First-principles data

gaseous [V(NMe2)4]2 was studied in r2SCAN-D4//PBE0-D3(BJ) (remark: a ground state's spin is unsure), where its broken-symmetry singlet–triplet energy difference, E(BS singlet) − E(triplet) equals 0.0 kJ/mol.
Si (Fd-3m) with Ga on 0.781% of the Si sites (3.9×10²⁰ cm⁻³) (periodic array of neutral dopants, at the undoped r2SCAN lattice, no spin-orbit coupling) was studied in LAK on r2SCAN geometries (remark: not checked against measurements), where its distance of the Fermi level below the top of the valence band when as many holes are added to the undoped host's rigid bands equals 0.163 eV and its rigid-band DOS at EF of the host at the same p-type carrier concentration equals 3.7e+21 per eV per cm³.
Within PBE0-D3(BJ)//ωB97X-D3(BJ), the gas-phase reaction Ti(N(CH3)2)4 + Si(NH2)4 → Ti(NHSi(NH2)3)(N(CH3)2)3 + HN(CH3)2 (second reactant: a molecular model of an amino group; surface modeled: silicon nitride) (remark: not checked against measurements; the new group bends back onto the metal, which a surface may not allow) is found to have a ΔH_rxn at 298 K of -9.8 kJ/mol.
the oxidative addition reaction CuCl + CH3OH → CuH(CH3O)Cl in the gas phase was studied in CCSD(T)//ωB97X-D3(BJ) (remark: the same calculation in ωB97M-V missed its lab check on activation energies; its basis overbinds saddles with such heavy atoms, so the barrier is probably too low), where its ΔH‡(298 K) relative to separated reactants on the triplet surface equals 271.6 kJ/mol.
Within harmonic transition-state theory on r2SCAN+rVV10//rev-vdW-DF2, the reaction cyclo[CH(SiCl2)CHCHCHCH]* → (Cp)* + SiCl2* on Sc/Si-terminated ScSi(010) (axes c < a < b) (remark: the same calculation in rev-vdW-DF2 missed its lab check on barriers; the saddle is mainly another motion than the bond's breaking; further bonds break past the saddle) is found to have a log10 of the reverse rate constant in s⁻¹ at 300 °C, per site at unit coverages of -1.9.
Within CCSD(T)//ωB97X-D3(BJ), the gas-phase dissociative ionization e⁻ + PtS2 → PtS + S⁺ + 2 e⁻ (remark: not checked against measurements) is found to have a reaction threshold energy from thermochemistry at 0 K of 13.71 eV.
Within rev-vdW-DF2//r2SCAN+rVV10, MoO2Cl2 adsorbed on a full inhibitor layer of butylphosphonic acid (bound by BuPO3H2 + OH* → PC4H10O3* + H2O; 3.4 per nm²) on amorphous SiO2 with 4.1 OH per 100 Å² of surface (cell footprint 1.45 nm²) (remark: not checked against measurements; includes a rearrangement of the surface; one patch of a glass that a learned potential made; the slab has a lower form) is found to have a ΔE_ads for the molecularly adsorbed state (negative = stable) of -0.66 eV.
An O atom (bonded to 2 Ga and 1 Zn at 1.81 to 2.02 Å) in amorphous Ga-Zn oxide (Ga:Zn = 1:1) (defect-free, quenched sample 1) was studied in r2SCAN with semicore states (remark: such values missed their lab check; a learned potential made the glass), where its ¹⁷O quadrupolar coupling constant C_Q equals 4.99 MHz.
Within scalar-relativistic MP2, the Sb–Lu pair (neutral atoms, isolated) (lowest-energy spin-unrestricted solution found) (remark: unlike r2SCAN's) is found to have a net number of unpaired spins at a separation of 1.3 Å of 0.00 and a net number of unpaired spins at a separation of 1.4 Å of 0.00.
a-Al2O3/a-InGaZn4O7 interface with a nearby oxygen vacancy (0.7 Å into the a-Al2O3 from interface 1) was studied in TASK (remark: one site in one model; shallow levels aren't counted; includes a wider rearrangement of the stack; a lower structure may be missing), where its charge state stable throughout the band gap of amorphous InGaZn4O7 equals 2 e.
Within LAK on r2SCAN geometries, an In atom (bonded to 5 O; 3.67 Å from the defect) at interstitial H (charge -1; as H on metal; nearest metals In at 1.9 Å, In at 2.0 Å, In at 2.2 Å, In at 3.2 Å and Zn at 3.3 Å) in amorphous In-Zn-O with In:Zn = 5:1 (remark: such values missed their lab check, which had only other elements; a learned potential made the glass; usually not the lowest form at this charge) is found to have a nuclear quadrupole interaction constant C_Q(¹¹⁵In) of -293 MHz.
Within RPBE//rev-vdW-DF2, loss of N(CH3)2 from surface-bound AlH2(N(CH3)2), giving AlH2* + N(CH3)2*, on Al/Rh-terminated RhAl(110) (remark: this method puts whole depositions too far uphill) is found to have a ΔrE for separately adsorbed species of 1.15 eV.
a free-standing (101) film of 6 cation layers cut from rutile (P42/mnm) SnO2 (with 1 × (O replaced by NH) on each face per 27 Å² cell) was studied in r2SCAN+rVV10 (remark: not checked against measurements), where its surface stress component parallel to the 4.75 Å lattice vector (positive = tensile) equals 2.69 N/m, its surface stress f⊥ (perpendicular to the 4.75 Å cell edge, positive for tension) equals 2.11 N/m and its absolute in-plane shear surface stress parallel to the 4.75 Å cell edge equals 0.00 N/m.
Within DFT-r2SCAN, the Si_Hf defect in baddeleyite-type hafnia (total magnetization (μB): 0 for q = 0, 1 for q = -1, metastable minimum for q = 0) (remark: this method missed its lab check) is found to have a (0/-1) charge transition level above the VBM of 3.85 eV and a (0/-1) charge transition level below the CBM of 0.73 eV.
An In atom (bonded to 4 O; 2.49 Å from the defect) at an O vacancy holding two H (charge 0; as two H on metals; the missing O was bonded to 3 In; nearest metals In at 1.7 Å, In at 2.3 Å, In at 2.3 Å, In at 3.1 Å and In at 3.6 Å) in amorphous indium gallium zinc oxide with an atomic ratio of In:Ga:Zn = 10:1:1 was studied in LAK on r2SCAN geometries (remark: such values missed their lab check, which had only other elements; a learned potential made the glass), where its nuclear quadrupole interaction constant C_Q(¹¹⁵In) equals 329 MHz.
Within TASK, a near-interface O vacancy at Al2O3 on cation-terminated In0.5Ga0.5As(001) (0.8 Å into the amorphous Al2O3 from interface 2, the lower cation-terminated (001) face of In0.5Ga0.5As against Al2O3, at a site bonded to 1 Al + 1 Ga + 1 In) (remark: one site in one model; one charge is only metastable; includes a wider rearrangement of the stack; the same calculation in HSE06 missed its lab check) is found to have an E(+1/0) − EV, with EV of In0.5Ga0.5As of -0.50 eV, an E(0/-2) − EV, with EV of In0.5Ga0.5As of 0.87 eV and an E(-1/-2) − EV, with EV of In0.5Ga0.5As of 0.93 eV.
Within DFT-HSE06, H_i in a-In-Ga-Zn-O (In:Ga:Zn = 2:2:1) (remark: a learned potential made the glass; not checked against measurements; the RPA puts such levels lower in energy; some of its traps are shallow in r2SCAN, and may ionise in a larger cell) is found to have a σ of ε(+1/-1) over sites of 0.25 eV and a σ[ε(+1/-1)] over sites, any downhill hops included for each charge state of 0.25 eV.
A Ga atom (bonded to 4 O; 3.50 Å from the defect) at an O vacancy holding two H (charge +2; as one H on metal and a hydroxyl; the missing O was bonded to 2 In and 1 Ga; nearest metals Ga at 1.8 Å, In at 2.4 Å, Zn at 2.9 Å, In at 3.0 Å and In at 3.7 Å) in melt-quenched amorphous InGaZnO4 (quench rate 270 K/ps) was studied in LAK on r2SCAN geometries (remark: such values missed their lab check; a learned potential made the glass), where its ⁷¹Ga quadrupole coupling C_Q (eQV_zz/h) equals 22.1 MHz.
SrPtSb [P-6m2] (r2SCAN structure) was studied in LAK (remark: without dispersion, so weakly bound layers or chains may lie too far apart), where its ρ₀λ product along a (constant mean free path approximation) equals 13.6 ×10⁻¹⁶ Ω m², its resistivity–mean free path product for transport along c, constant-λ approximation equals 28.1 ×10⁻¹⁶ Ω m² and its ρ·λ (constant-MFP model, with ρ taken as 3/Tr σ) equals 16.4 ×10⁻¹⁶ Ω m².
Ru(CH2CHCHCH2)* → Ru(CH2CHCCH2)* + H* on Ru(10-15) was studied in r2SCAN+rVV10//rev-vdW-DF2 (remark: this method puts whole depositions too far uphill), where its ΔrE for separately adsorbed species equals 0.09 eV.
tantalum mononitride [P-6m2] (WC-type phase, under pure shear stress on (10-11) along [-12-10]) was studied in DFT-PBEsol (remark: not checked against measurements), where its engineering shear strain at peak shear stress equals 17.5 %.
Al on Hf's site next to a vacancy of O in HfZrO4 [Pc] (polar orthorhombic phase, Hf and Zr in alternate (001) planes, charge +2, spin 1/2, on the O site with 2 Hf and 2 Zr at a mean 2.19 Å, about C1 symmetry, nucleus: Zr with 7 O at 2.01 to 2.36 Å, 2.36 Å from the atom with the most spin) was studied in DD-PBE0 on HSE06 geometries, where its e²qQ/h (⁹¹Zr) equals -46.4 MHz and its Voronoi spin population of the atom equals -0.006 electrons.
Y,Sc-codoped polar orthorhombic (Pca2_1) HfO2 with Y on 6.25% and Sc on 6.25% of the cation sites and compensating vacancies on 3.12% of the O sites (stress-free, single Hf28Y2Sc2O62 special quasirandom structure, collective polarization reversal through the Pbcm intermediate with oxygen crossing the cation planes) was studied in r2SCAN+rVV10 (remark: not checked against measurements), where its energy barrier for polarization reversal equals 167.0 meV per formula unit, its energy difference between the reversed and initial states at fixed dopant positions equals -1.4 meV per formula unit and its spontaneous polarization Ps (half the switched charge along c) equals 69.7 μC/cm2.
The initial uptake of RuO4 after the inhibitor butanoic acid (100 Pa; a full layer wherever it stays) on clean Cu(111) vs. SiOCH modelled as methylated a-SiO2 with 2.8 Si-CH3/nm² and 1.4 OH/nm² (gas-phase precursor at a pressure of 10 Pa) was studied in transition-state theory on rev-vdW-DF2//r2SCAN+rVV10 (no better than guessing on published processes) (remark: this method missed its lab check on sticking probabilities; first steps on ideal surfaces, not a film's selectivity; one patch of a glass that a learned potential made; the slab may have a lower form; this approach missed its lab check on selectivity; uptake on Cu(111) is rough; uptake on SiOCH may be too low), where its log10 of the uptake rate ratio of Cu(111) to SiOCH at 150 °C equals -1.1.